ωB97M-V//ωB97X-D3(BJ) run on gas-phase dissociation Ru(allyl)I(CO)3⁺ → RuI(CO)3 + allyl⁺ (remark: not checked against measurements) finished: dissociation energy (T = 0 K) = 2.59 eV
r²SCAN+rVV10//rev-vdW-DF2 run on CH2CHCC adsorbed on the Mo (321) facet (remark: the same calculation in rev-vdW-DF2 missed its lab check) finished: energy of formation from CH4(g) and H2(g) = 2.87 eV
CCSD(T)//ωB97X-D3(BJ) run on CH3CO + O⁺ + 2e⁻ channel in the electron ionization of gas-phase OAc, parent molecule: the neutral radical of the acetato ligand (remark: not checked against measurements) finished: thermodynamic threshold (T = 0 K) = 17.81 eV
DFT (r2SCAN) run on interstitial H near the interface of amorphous Al2O3 on amorphous In3GaZn2O8, 3.2 Å into the amorphous Al2O3 from interface 1, bonded to 1 O at charge +1, bonded to 3 Al at charge -1 (remark: one site in one model; the same calculation in HSE06 missed its lab check) finished: effective electron correlation energy, U_eff, of the defect in charge state 0 = -2.82 eV
ωB97X-D3(BJ) run on transition state of the gas-phase ligand exchange Rh(CH2CHCHCH2)Cp + Al(CH3)3 → Rh(CH2CHCHCH2)(CH3) + Al(CH3)2Cp, S = 0 pathway, step 1 of 2 finished: rhodium–carbon distance for the bond that the reaction cleaves = 2.22 Å, MBO of the Rh–C bond that breaks in the reaction = 1.20, aluminum–carbon distance for the bond that the reaction cleaves = 2.00 Å, MBO of the Al–C bond that breaks in the reaction = 0.92, Rh–C separation for the bond created by the reaction = 2.74 Å, Rh–C Mayer BO (bond made in the reaction) = 0.17
binary-encounter-Bethe (BEB) theory on Hartree-Fock orbitals with an ωB97M-V threshold run on gaseous HfCl3(dmp), name: trichloro(3-dimethylaminopropyl)hafnium (remark: not checked against measurements; Hartree-Fock's electronic state may differ from DFT's) finished: total electron-impact ionization cross section at 10 eV = 0.108 Å², total electron-impact ionization cross section at 12 eV = 0.474 Å², total electron-impact ionization cross section at 15 eV = 3.01 Å², total electron-impact ionization cross section at 20 eV = 9.19 Å², total electron-impact ionization cross section at 30 eV = 18.1 Å², total electron-impact ionization cross section at 50 eV = 25.6 Å²
DFT (LDA) run on rutile-phase TiO2 containing 1 Ba in place of Ti and 2 F in place of O per 8 formula units, stress-free orthorhombic cell (Imm2), most stable ordering examined, axes of the rutile prototype with a ≤ b (remark: the same calculation in r2SCAN+rVV10 missed its lab check; the rutile cell is partly reconstructed; undoped rutile TiO2 comes out much too soft) finished: frequency of the a-polarised soft phonon = 207 1/cm, b-axis soft-mode frequency = 207 1/cm, soft-mode frequency along the c axis = 241 1/cm, soft-mode share of the a-axis lattice permittivity = 0.14, relative weight of the soft mode in the phonon part of the permittivity (E ∥ b) = 0.14, c-axis soft-mode contribution normalized to the c-axis ionic dielectric constant = 0.28
DFT (r2SCAN) run on amorphous multicomponent oxide with In, Ga and Zn cations in a mole ratio of 10:1:1, O atom (bonded to 2 In and 2 Zn; 2.31 Å from the defect) at an O vacancy (charge +2; the missing O was bonded to 3 In and 1 Zn; nearest metals Zn at 2.3 Å, In at 2.3 Å, In at 2.4 Å, In at 2.7 Å and Zn at 3.1 Å) (remark: not checked against measurements; a learned potential made the glass; without the cell's charged background, about 0.2 eV higher per unit of positive charge; with the core hole its sign may differ) finished: O 1s BE shift (initial state only) vs. mean O BE of the defect-free film = 0.70 eV, O 1s binding energy shift in the initial-state approximation, relative to the same atom without the defect = 0.52 eV
ωB97M-V//ωB97X-D3(BJ) run on dissociation of gaseous InF(NH2)2⁻ into InF(NH2) and NH2⁻ (remark: not checked against measurements) finished: dissociation energy (T = 0 K) = 3.30 eV
PBE0-D3(BJ)//ωB97X-D3(BJ) run on gaseous Zr(NMe2)2(OH), name: bis(dimethylamido)(hydroxo)zirconium (remark: not checked against measurements) finished: IE_v = 5.59 eV, adiabatic ionisation energy = 5.49 eV, vertical electron affinity (VEA) = 0.00 eV, adiabatic electron affinity E_ea = 0.12 eV, E(neutral) − E(anion) at the anion's equilibrium geometry = 0.31 eV
transition-state theory on optB88-vdW//r²SCAN+rVV10 run on bare Cu(111), reaction BuPO3H2 → C4H10O3P* + H* (by C-H scission; BuPO3H2 = butylphosphonic acid), 1.48 nm² cell, gas at 10 Pa (remark: r2SCAN+rVV10 missed its lab check on sticking probabilities; assumes that the H is carried off; with estimated vibrations) finished: log10 of the site-normalised net rate (s⁻¹) at 150 °C, parallel reactions not considered = -6.4, log10 of the site-normalised net rate (s⁻¹) at 250 °C, parallel reactions not considered = -5.4, log10 of the site-normalised net rate (s⁻¹) at 350 °C, parallel reactions not considered = -4.7, log10 of the site-normalised net rate (s⁻¹) at 450 °C, parallel reactions not considered = -4.2
DFT-PBEsol run on (100) twin grain boundary in monoclinic HfO2 (remark: not checked against measurements) finished: work of separation = 3.51 J/m²